Relaxed structures from a DFT study of MoO2Cl2 adsorbed on Si-terminated Mo3Si(110) precovered with 16.3 O per nm²

They can include metastable forms and reference structures, such as a clean host or a free molecule. Learned potentials proposed many of the starting structures, and made any amorphous part.

A slab (Cl2Mo49O24Si24, net moment 1.7 μB), relaxed in rev-vdW-DF2 with the first 32 atoms held:
99
Lattice="11.9807 0 0 -3.9936 11.2955 0 0 0 25" pbc="T T F"
Si 5.99 0 6
Si 9.984 1.412 6
Si 1.997 2.824 6
Si 5.99 4.236 6
Si -1.997 5.648 6
Si 1.997 7.06 6
Si 5.99 8.472 6
Si -1.997 9.884 6
Mo 0.499 0.706 6.865
Mo 3.494 0.706 6.865
Mo -0.499 3.53 6.865
Mo 8.486 3.53 6.865
Mo 4.493 6.354 6.865
Mo 7.488 6.354 6.865
Mo 0.499 9.178 6.865
Mo 3.494 9.178 6.865
Mo 7.987 0.706 7.729
Mo 5.99 2.118 7.729
Mo 3.994 3.53 7.729
Mo 1.997 4.942 7.729
Mo 0 6.354 7.729
Mo -1.997 7.766 7.729
Mo 7.987 9.178 7.729
Mo 5.99 10.589 7.729
Mo 1.498 2.118 8.594
Mo 10.483 2.118 8.594
Mo 6.489 4.942 8.594
Mo 9.485 4.942 8.594
Mo 2.496 7.766 8.594
Mo 5.491 7.766 8.594
Mo -1.498 10.589 8.594
Mo 1.498 10.589 8.594
Si 4.01 1.383 9.45
Si -0.027 4.294 9.44
Si 3.993 5.601 9.443
Si -0.032 8.486 9.422
Si 4.023 9.929 9.444
Si 7.994 11.255 9.383
Si 8.03 2.836 9.506
Si 7.987 7.028 9.451
Mo 6.552 0.741 10.332
Mo 2.545 3.566 10.34
Mo 1.49 6.31 10.293
Mo -2.599 9.122 10.35
Mo 5.483 3.481 10.374
Mo -1.469 6.41 10.397
Mo 6.499 9.242 10.402
Mo 9.457 0.65 10.467
Mo 0.052 2.177 10.927
Mo 3.963 7.729 10.985
Mo 5.97 6.338 11.067
Mo 2 9.159 11.061
Mo -0.053 10.491 11.144
Mo 2.02 0.717 11.183
Mo 10.095 3.592 11.406
Mo 8.049 4.926 11.35
O 10.906 0.821 12.046
Mo 0.696 4.854 12.04
Mo 8.218 7.65 12.042
Mo 4.54 1.925 12.057
Mo 7.579 2.171 12.087
Mo -0.365 7.911 12.087
Mo 3.32 4.956 12.194
Mo 4.305 10.355 12.152
Mo 7.075 10.15 12.675
O -3.047 11.006 12.742
Si 5.713 4.243 12.821
O 0.888 11.284 12.771
O -0.939 9.636 12.997
O 2.732 1.393 13.125
O 7.309 4.002 13.107
Si -1.652 5.999 13.089
O 6.409 6.851 13.105
O 1.446 8.635 13.072
Si 1.368 2.373 13.156
O 9.423 2.468 13.195
O -1.049 4.486 13.2
O 8.706 5.966 13.158
Si 2.603 7.478 13.196
Si 5.044 7.76 13.266
O 1.854 6.057 13.39
O 1.959 3.843 13.456
O 5.552 9.278 13.594
Si 10.641 1.471 13.652
O 6.125 1.867 13.654
O 8.396 8.851 13.786
Si -2.323 9.926 13.78
O 3.361 10.749 13.849
O 4.612 4.722 13.877
O -0.908 7.164 13.925
Si 5.969 0.246 13.979
O 0.099 2.085 14.171
O 10.395 0.068 14.341
O 3.8 7.55 14.347
O -2.004 10.496 15.273
O 5.204 0 15.413
Mo 3.447 0.106 16.056
Cl 2.956 2.267 16.354
Cl -0.407 10.539 18.11

A slab (Cl2Mo49O24Si24, net moment 1.8 μB), relaxed in rev-vdW-DF2 with the first 32 atoms held:
99
Lattice="11.9807 0 0 -3.9936 11.2955 0 0 0 25" pbc="T T F"
Si 5.99 0 6
Si 9.984 1.412 6
Si 1.997 2.824 6
Si 5.99 4.236 6
Si -1.997 5.648 6
Si 1.997 7.06 6
Si 5.99 8.472 6
Si -1.997 9.884 6
Mo 0.499 0.706 6.865
Mo 3.494 0.706 6.865
Mo -0.499 3.53 6.865
Mo 8.486 3.53 6.865
Mo 4.493 6.354 6.865
Mo 7.488 6.354 6.865
Mo 0.499 9.178 6.865
Mo 3.494 9.178 6.865
Mo 7.987 0.706 7.729
Mo 5.99 2.118 7.729
Mo 3.994 3.53 7.729
Mo 1.997 4.942 7.729
Mo 0 6.354 7.729
Mo -1.997 7.766 7.729
Mo 7.987 9.178 7.729
Mo 5.99 10.589 7.729
Mo 1.498 2.118 8.594
Mo 10.483 2.118 8.594
Mo 6.489 4.942 8.594
Mo 9.485 4.942 8.594
Mo 2.496 7.766 8.594
Mo 5.491 7.766 8.594
Mo -1.498 10.589 8.594
Mo 1.498 10.589 8.594
Si -0.022 4.285 9.438
Si 3.997 5.599 9.433
Si -0.023 8.495 9.396
Si 4.028 9.931 9.434
Si 7.998 11.248 9.391
Si 3.991 1.385 9.455
Si 8.025 2.839 9.499
Si 8.007 7.057 9.457
Mo 6.558 0.75 10.332
Mo 2.543 3.569 10.342
Mo 1.494 6.308 10.285
Mo 5.473 3.459 10.385
Mo -1.447 6.389 10.381
Mo 6.498 9.252 10.398
Mo 9.45 0.653 10.467
Mo -2.547 9.139 10.46
Mo 0.049 2.175 10.933
Mo 3.958 7.726 10.986
Mo 2.016 9.18 11.029
Mo 5.96 6.341 11.063
Mo 0.063 10.592 11.096
Mo 1.994 0.757 11.21
Mo 8.049 4.91 11.343
Mo 10.077 3.6 11.407
Mo 0.678 4.866 12.04
Mo 8.138 7.613 12.039
Mo -0.298 7.851 12.015
O 10.873 0.847 12.053
Mo 4.513 1.884 12.088
Mo 7.554 2.16 12.101
Mo 4.289 10.355 12.143
Mo 3.295 4.951 12.203
O -1.315 9.549 12.472
Mo 7.048 10.173 12.683
Si 5.715 4.283 12.792
O -3.115 11.1 12.891
O 0.691 11.218 12.949
O 2.691 1.441 13.117
O 7.291 3.995 13.114
Si -1.668 6.029 13.079
O 6.361 6.815 13.142
O 1.407 8.65 13.062
Si 1.311 2.394 13.188
O 9.394 2.496 13.196
O -1.062 4.519 13.212
O 8.691 5.966 13.158
Si 2.577 7.497 13.182
Si 5.018 7.758 13.272
O 1.829 6.076 13.391
O 1.915 3.864 13.47
O 6.107 1.811 13.648
O 5.54 9.273 13.589
Si 10.599 1.491 13.662
Si -2.36 9.874 13.712
O 8.334 8.84 13.776
O 3.313 10.695 13.818
O 4.581 4.632 13.865
O -0.964 7.257 13.872
Si 5.93 0.2 13.999
O 0.04 2.121 14.206
O 10.318 0.087 14.335
O 3.768 7.554 14.345
O -1.701 10.208 15.135
O 1.32 11.28 15.514
Mo -0.447 11.236 16.12
Cl 2.8 2.033 16.407
Cl -0.425 10.327 18.162

A slab (Cl2Mo49O24Si24, net moment 1.6 μB), relaxed in rev-vdW-DF2 with the first 32 atoms held:
99
Lattice="11.9807 0 0 -3.9936 11.2955 0 0 0 25" pbc="T T F"
Si 5.99 0 6
Si 9.984 1.412 6
Si 1.997 2.824 6
Si 5.99 4.236 6
Si -1.997 5.648 6
Si 1.997 7.06 6
Si 5.99 8.472 6
Si -1.997 9.884 6
Mo 0.499 0.706 6.865
Mo 3.494 0.706 6.865
Mo -0.499 3.53 6.865
Mo 8.486 3.53 6.865
Mo 4.493 6.354 6.865
Mo 7.488 6.354 6.865
Mo 0.499 9.178 6.865
Mo 3.494 9.178 6.865
Mo 7.987 0.706 7.729
Mo 5.99 2.118 7.729
Mo 3.994 3.53 7.729
Mo 1.997 4.942 7.729
Mo 0 6.354 7.729
Mo -1.997 7.766 7.729
Mo 7.987 9.178 7.729
Mo 5.99 10.589 7.729
Mo 1.498 2.118 8.594
Mo 10.483 2.118 8.594
Mo 6.489 4.942 8.594
Mo 9.485 4.942 8.594
Mo 2.496 7.766 8.594
Mo 5.491 7.766 8.594
Mo -1.498 10.589 8.594
Mo 1.498 10.589 8.594
Si 3.999 1.373 9.429
Si -0.038 4.294 9.436
Si 3.998 5.607 9.421
Si -0.034 8.515 9.439
Si 4.014 9.934 9.449
Si 7.986 11.249 9.377
Si 8.034 2.811 9.501
Si 7.976 7.024 9.463
Mo 5.463 3.46 10.31
Mo 2.522 3.588 10.312
Mo 1.48 6.321 10.287
Mo 6.533 0.748 10.393
Mo -1.465 6.417 10.391
Mo -2.583 9.131 10.356
Mo 6.507 9.228 10.401
Mo 9.455 0.64 10.48
Mo 0.039 2.161 10.914
Mo 3.971 7.711 10.982
Mo 5.951 6.279 11.123
Mo 1.994 9.162 11.058
Mo 2.028 0.708 11.17
Mo 0.029 10.607 11.269
Mo 10.088 3.581 11.406
Mo 8.101 4.918 11.365
Mo 4.366 2.088 12.045
Mo 0.681 4.878 12.035
Mo 8.232 7.657 12.042
O 10.914 0.796 12.051
Mo -0.36 7.911 12.082
Mo 7.588 2.165 12.176
Mo 3.302 4.82 12.215
Mo 4.318 10.268 12.156
Si 5.801 4.21 12.681
Mo 7.095 10.121 12.677
O -3.026 10.982 12.729
O 4.876 0.253 12.985
O 1.436 8.584 13.045
O -0.859 9.666 13.003
O 2.633 1.431 13.071
Si 1.258 2.382 13.138
Si -1.635 6.012 13.101
O 9.463 2.49 13.164
O 7.351 4.019 13.152
O -1.042 4.496 13.205
O 8.724 5.977 13.15
O 6.434 6.809 13.155
Si 2.614 7.436 13.166
Si 5.067 7.717 13.257
O 1.848 6.031 13.404
O 1.884 3.836 13.462
O 4.584 3.635 13.626
O 5.589 9.22 13.598
Si 10.614 1.44 13.654
O 8.455 8.841 13.794
Si -2.27 9.924 13.769
O 3.257 10.337 13.787
O -0.905 7.184 13.935
Si 6.151 0.196 14.041
O 6.916 1.615 13.962
O 0.061 2.04 14.212
O 10.306 0.043 14.324
O 3.833 7.412 14.32
O -1.91 10.504 15.249
O 1.383 11.258 15.507
Mo 3.606 0.002 16.042
Cl 3.066 2.138 16.394
Cl -0.36 10.351 18.062

A slab (Cl2Mo49O24Si24, net moment 0.8 μB), relaxed in rev-vdW-DF2 with the first 32 atoms held:
99
Lattice="11.9807 0 0 -3.9936 11.2955 0 0 0 25" pbc="T T F"
Si 5.99 0 6
Si 9.984 1.412 6
Si 1.997 2.824 6
Si 5.99 4.236 6
Si -1.997 5.648 6
Si 1.997 7.06 6
Si 5.99 8.472 6
Si -1.997 9.884 6
Mo 0.499 0.706 6.865
Mo 3.494 0.706 6.865
Mo -0.499 3.53 6.865
Mo 8.486 3.53 6.865
Mo 4.493 6.354 6.865
Mo 7.488 6.354 6.865
Mo 0.499 9.178 6.865
Mo 3.494 9.178 6.865
Mo 7.987 0.706 7.729
Mo 5.99 2.118 7.729
Mo 3.994 3.53 7.729
Mo 1.997 4.942 7.729
Mo 0 6.354 7.729
Mo -1.997 7.766 7.729
Mo 7.987 9.178 7.729
Mo 5.99 10.589 7.729
Mo 1.498 2.118 8.594
Mo 10.483 2.118 8.594
Mo 6.489 4.942 8.594
Mo 9.485 4.942 8.594
Mo 2.496 7.766 8.594
Mo 5.491 7.766 8.594
Mo -1.498 10.589 8.594
Mo 1.498 10.589 8.594
Si 7.993 2.779 9.391
Si 7.952 7.128 9.426
Si -0.013 8.413 9.41
Si 4.007 9.847 9.386
Si 11.94 0.031 9.488
Si 4.041 1.455 9.457
Si 0.023 4.197 9.462
Si 4.051 5.65 9.497
Mo 9.416 0.625 10.318
Mo 1.486 6.292 10.331
Mo -1.474 6.392 10.311
Mo -2.511 9.15 10.323
Mo 6.499 0.776 10.424
Mo 2.555 3.566 10.429
Mo 6.534 9.238 10.435
Mo 5.465 3.455 10.481
Mo 7.984 5 10.931
Mo 2.032 0.743 11.015
Mo 1.974 9.158 10.975
Mo -0.03 10.525 10.987
Mo 9.981 3.551 11.219
Mo 0.004 2.151 11.339
Mo 3.912 7.791 11.306
Mo 6.064 6.449 11.367
Mo 4.191 10.466 11.943
Mo 0.348 4.963 12.047
Mo 8.607 7.653 12.01
O 6.866 3.644 12.081
Mo -0.534 7.62 12.102
Mo 4.346 1.688 12.23
Mo 3.563 5.065 12.153
Mo 7.71 10.673 12.283
Mo 6.978 1.633 12.753
O 8.883 2.555 12.78
Si 9.607 1.071 12.857
O 1.49 0.293 12.972
O 3.138 6.879 12.989
Si -1.643 10.147 13.006
O 0.763 3.128 13.1
O -1.436 4.418 13.077
O 4.509 8.805 13.133
Si 6.141 8.849 13.102
O 11.192 1.217 13.172
O 5.419 5.378 13.164
Si 9.229 5.416 13.207
O 6.847 7.383 13.182
Si 2.387 3.084 13.282
O -3.03 9.273 13.327
Si 1.005 10.163 13.368
O -2.093 6.903 13.525
O 5.549 0.426 13.609
O 0.609 6.568 13.555
O 8.329 0.331 13.699
Si 6.558 4.303 13.653
O 3.281 1.865 13.877
O 2.893 4.485 13.941
O 6.69 10.091 13.979
Si 1.975 7.321 14.06
O 1.871 8.958 14.119
O 7.986 4.938 14.198
O -0.485 9.995 14.166
O 6.182 2.874 14.281
O 2.403 6.868 15.585
Cl 5.368 8.218 16.387
Cl 5.024 4.771 16.541
Mo 3.802 6.652 16.801
O 3.395 6.796 18.416

A slab (Cl2Mo49O24Si24), relaxed in rev-vdW-DF2 with the first 32 atoms held:
99
Lattice="11.9807 0 0 -3.9936 11.2955 0 0 0 25" pbc="T T F"
Si 5.99 0 6
Si 9.984 1.412 6
Si 1.997 2.824 6
Si 5.99 4.236 6
Si -1.997 5.648 6
Si 1.997 7.06 6
Si 5.99 8.472 6
Si -1.997 9.884 6
Mo 0.499 0.706 6.865
Mo 3.494 0.706 6.865
Mo -0.499 3.53 6.865
Mo 8.486 3.53 6.865
Mo 4.493 6.354 6.865
Mo 7.488 6.354 6.865
Mo 0.499 9.178 6.865
Mo 3.494 9.178 6.865
Mo 7.987 0.706 7.729
Mo 5.99 2.118 7.729
Mo 3.994 3.53 7.729
Mo 1.997 4.942 7.729
Mo 0 6.354 7.729
Mo -1.997 7.766 7.729
Mo 7.987 9.178 7.729
Mo 5.99 10.589 7.729
Mo 1.498 2.118 8.594
Mo 10.483 2.118 8.594
Mo 6.489 4.942 8.594
Mo 9.485 4.942 8.594
Mo 2.496 7.766 8.594
Mo 5.491 7.766 8.594
Mo -1.498 10.589 8.594
Mo 1.498 10.589 8.594
Si 3.957 1.463 9.431
Si 7.984 2.786 9.417
Si 3.955 5.692 9.447
Si 0.005 8.414 9.381
Si 4.01 9.839 9.437
Si -0.017 4.193 9.455
Si 8.002 7.115 9.456
Si -3.95 11.283 9.487
Mo 9.457 0.647 10.318
Mo 6.517 0.759 10.302
Mo 5.462 3.495 10.28
Mo 1.423 6.284 10.35
Mo 2.528 3.585 10.388
Mo -1.49 6.413 10.4
Mo 6.529 9.214 10.438
Mo -2.519 9.119 10.476
Mo 0.031 10.627 10.91
Mo 7.959 4.889 10.985
Mo 9.936 3.456 11.115
Mo 5.969 6.339 11.059
Mo 2.006 9.167 11.168
Mo 0.11 2.103 11.335
Mo 2.094 0.769 11.385
Mo 4.023 7.784 11.369
Mo 4.677 2.044 12.025
Mo 0.219 4.822 12.072
Mo 3.646 5.092 12.128
O -1.102 9.3 12.067
Mo 4.34 10.578 12.057
Mo 7.288 1.988 12.214
Mo 8.338 7.386 12.166
Mo 7.607 10.715 12.182
Si 9.769 1.417 12.712
Mo -0.929 7.344 12.713
O 0.932 8.234 12.787
Si 1.65 6.747 12.905
O 5.442 5.731 13.04
O 2.611 9.932 13.024
Si 2.362 3.175 13.109
O 10.454 4.012 13.117
O 4.783 8.766 13.126
Si 1.225 10.848 13.146
O 11.327 1.235 13.152
O 2.958 1.661 13.182
O 0.744 3.142 13.162
Si 6.625 4.594 13.171
O 3.236 6.878 13.195
O -2.528 11.012 13.17
Si 9.067 4.884 13.267
Si 6.4 8.738 13.298
O 5.85 3.193 13.397
O 5.858 1.005 13.455
O 8.549 0.783 13.63
O 9.573 6.391 13.621
Si -1.403 9.945 13.67
O 0.409 6.043 13.8
O 7.247 7.469 13.826
O 3.139 4.304 13.953
O 6.985 10.097 13.962
O 0.028 10.526 14.228
O 7.841 4.561 14.328
O -1.754 8.542 14.311
O 9.827 2.445 15.522
Cl 6.732 2.065 16.485
Mo 8.923 1.621 16.705
Cl 5.341 10.702 16.677
O 9.433 2.22 18.195

A slab (Cl2Mo49O24Si24), relaxed in rev-vdW-DF2 with the first 32 atoms held:
99
Lattice="11.9807 0 0 -3.9936 11.2955 0 0 0 25" pbc="T T F"
Si 5.99 0 6
Si 9.984 1.412 6
Si 1.997 2.824 6
Si 5.99 4.236 6
Si -1.997 5.648 6
Si 1.997 7.06 6
Si 5.99 8.472 6
Si -1.997 9.884 6
Mo 0.499 0.706 6.865
Mo 3.494 0.706 6.865
Mo -0.499 3.53 6.865
Mo 8.486 3.53 6.865
Mo 4.493 6.354 6.865
Mo 7.488 6.354 6.865
Mo 0.499 9.178 6.865
Mo 3.494 9.178 6.865
Mo 7.987 0.706 7.729
Mo 5.99 2.118 7.729
Mo 3.994 3.53 7.729
Mo 1.997 4.942 7.729
Mo 0 6.354 7.729
Mo -1.997 7.766 7.729
Mo 7.987 9.178 7.729
Mo 5.99 10.59 7.729
Mo 1.498 2.118 8.594
Mo 10.483 2.118 8.594
Mo 6.49 4.942 8.594
Mo 9.485 4.942 8.594
Mo 2.496 7.766 8.594
Mo 5.491 7.766 8.594
Mo -1.498 10.59 8.594
Mo 1.498 10.59 8.594
Si 4.008 1.365 9.449
Si -0.036 4.291 9.437
Si 3.989 5.612 9.421
Si 3.994 9.931 9.437
Si -3.968 11.234 9.357
Si 8.034 2.81 9.489
Si 7.978 7.023 9.454
Si -0.039 8.521 9.453
Mo 5.457 3.469 10.308
Mo 2.524 3.583 10.308
Mo 1.462 6.322 10.289
Mo 9.469 0.619 10.441
Mo 6.522 0.746 10.445
Mo -1.47 6.421 10.394
Mo -2.577 9.127 10.367
Mo 6.489 9.233 10.381
Mo 0.021 2.145 10.931
Mo 3.958 7.714 10.98
Mo 5.949 6.292 11.116
Mo 1.972 9.171 11.066
Mo 2.013 0.722 11.198
Mo 8.102 4.954 11.317
Mo 10.102 3.585 11.37
Mo 0.039 10.629 11.398
O 10.918 0.754 11.875
Mo 0.672 4.85 12.032
Mo 4.351 2.126 12.091
Mo 8.199 7.665 12.071
Mo -0.347 7.933 12.136
Mo 4.332 10.235 12.126
Mo 7.636 2.247 12.173
Mo 3.29 4.815 12.219
Si 5.804 4.224 12.658
Mo 7.061 10.269 12.684
O -3.054 11.127 12.844
Si -2.348 9.625 12.891
O 2.602 1.5 13.044
O 9.527 2.456 13.019
O 7.36 4.057 13.143
Si -1.636 6.004 13.092
O 6.438 6.847 13.143
O 1.455 8.558 13.052
O 4.811 0.333 13.189
Si 1.153 2.349 13.215
O -1.06 4.483 13.2
O 8.726 5.99 13.168
Si 2.638 7.42 13.175
Si 5.075 7.76 13.247
O -0.759 9.717 13.208
Si 6.429 0.327 13.339
O 1.826 3.816 13.45
O 1.877 6.011 13.404
O 4.591 3.684 13.639
O 5.585 9.27 13.585
O 8.386 8.918 13.774
O 3.278 10.326 13.803
O -0.857 7.131 13.945
O 7.109 1.622 14.119
O 10.284 0.097 14.221
Si 10.375 1.692 14.231
O 3.863 7.423 14.324
O -0.019 2.135 14.354
O 9.466 2.172 15.559
Mo 7.755 2.034 16.249
Cl 6.728 4.013 16.225
Cl 6.196 0.365 16.476
O 8.165 1.931 17.872

A slab (Mo48O22Si24), relaxed in rev-vdW-DF2 with the first 32 atoms held:
94
Lattice="11.9807 0 0 -3.9936 11.2955 0 0 0 25" pbc="T T F"
Si 5.99 0 6
Si 9.984 1.412 6
Si 1.997 2.824 6
Si 5.99 4.236 6
Si -1.997 5.648 6
Si 1.997 7.06 6
Si 5.99 8.472 6
Si -1.997 9.884 6
Mo 0.499 0.706 6.865
Mo 3.494 0.706 6.865
Mo -0.499 3.53 6.865
Mo 8.486 3.53 6.865
Mo 4.493 6.354 6.865
Mo 7.488 6.354 6.865
Mo 0.499 9.178 6.865
Mo 3.494 9.178 6.865
Mo 7.987 0.706 7.729
Mo 5.99 2.118 7.729
Mo 3.994 3.53 7.729
Mo 1.997 4.942 7.729
Mo 0 6.354 7.729
Mo -1.997 7.766 7.729
Mo 7.987 9.178 7.729
Mo 5.99 10.589 7.729
Mo 1.498 2.118 8.594
Mo 10.483 2.118 8.594
Mo 6.489 4.942 8.594
Mo 9.485 4.942 8.594
Mo 2.496 7.766 8.594
Mo 5.491 7.766 8.594
Mo -1.498 10.589 8.594
Mo 1.498 10.589 8.594
Si 7.97 11.256 9.341
Si 4.025 1.372 9.431
Si -0.042 4.298 9.432
Si 3.997 5.608 9.412
Si -0.049 8.517 9.448
Si 8.034 2.805 9.486
Si 7.99 7.051 9.462
Si 4.007 9.937 9.459
Mo 5.469 3.449 10.32
Mo 2.53 3.59 10.302
Mo 1.469 6.319 10.286
Mo 6.542 0.733 10.44
Mo -1.479 6.436 10.405
Mo 6.492 9.219 10.388
Mo 9.472 0.636 10.477
Mo -2.588 9.197 10.459
Mo 0.041 2.158 10.903
Mo 3.965 7.697 10.987
Mo 2.036 0.732 11.086
Mo 5.95 6.272 11.106
Mo 1.986 9.155 11.065
Mo 0.035 10.61 11.302
Mo 10.095 3.58 11.39
Mo 8.095 4.905 11.357
Mo 0.68 4.84 12.015
Mo 8.212 7.58 12.039
O 10.962 0.781 12.056
Mo 4.334 2.062 12.064
Mo -0.356 7.921 12.114
Mo 7.615 2.211 12.188
Mo 3.295 4.806 12.219
Mo 4.365 10.204 12.171
O -2.952 10.635 12.206
Si 5.788 4.198 12.684
Mo 7.121 10.105 12.658
O 2.55 1.343 13.035
O 1.439 8.563 13.049
O -0.858 9.654 12.971
O 4.782 0.253 13.135
Si 1.238 2.356 13.135
Si -1.624 5.989 13.096
O 9.48 2.491 13.157
O 7.342 4.032 13.159
O -1.029 4.476 13.197
O 8.738 5.949 13.173
O 6.406 6.723 13.169
Si 2.612 7.413 13.176
Si 6.399 0.234 13.312
Si 5.064 7.663 13.276
O 1.841 6.005 13.388
O 1.881 3.8 13.462
Si 10.602 1.413 13.638
O 4.564 3.659 13.636
O 5.612 9.161 13.587
O 8.42 8.828 13.656
O 3.275 10.273 13.834
O -0.882 7.157 13.928
Si -2.245 10.03 13.909
O 6.978 1.601 13.966
O 0.054 1.97 14.213
O 6.242 11.294 14.247
O 3.825 7.374 14.333
